{"compound": "W2Co2CSe", "space_group": "Pmn21", "system": "(100) surface, 5.7 Å film", "method": "GGA-PBEsol", "N(E) within ~0.2 eV of E_F [states/eV per atom]": 0.947}